r2SCAN+rVV10 run on NaLiBi [Pmmn] finished: formation energy = -0.5 eV per atom
DFT-r2SCAN run on MgSnSb2 [I-42d] finished: energy of the cheapest swap of two unlike atoms = 0.66 eV
a search for surface states (r2SCAN) run on BaSn(BO3)2 [R-3] finished: calculated semilocal surface band gap = 3.42 eV
r2SCAN+rVV10 run on Mg4VO5(1 0 1) [C2/m, No. 12], against: CdTe finished: semilocal ionisation energy = 1.97 eV, semilocal electron affinity = -0.26 eV
DFT-r2SCAN run on NaBa3PdO6 [R-3c, No. 167] finished: magnetic moment = 0.1 μB per atom
r2SCAN+rVV10 run on HgCd2Se3 [Cc] finished: volume = 29 Å³ per atom
DFT-r2SCAN run on SmMn2Ge2(1 0 4) [I4/mmm, No. 139] finished: surface energy = 1.2 J/m²
DD-r2SCANH with spin-orbit coupling run on Ga2GeS [I-42d, No. 122] finished: calculated band gap = 1.6 eV
DFT-r2SCAN run on ordered TiGe0.75Si0.25(0 1 4) [P21/m, No. 11] finished: adsorption energy of whole N2 in r2SCAN = -0.58 eV
r2SCAN+rVV10 run on K2MgZnF6 [P4/mmm, No. 123] finished: formation energy = -3.3 eV per atom
DFT-r2SCAN run on Dy2O2(CO3) [Cmcm] finished: density = 7.19 g/cm³, energy above competing phases = -31 meV/atom
DFT-r2SCAN run on Nb4Zn2C [Fd-3m], (331) surface finished: surface energy = 2.4 J/m²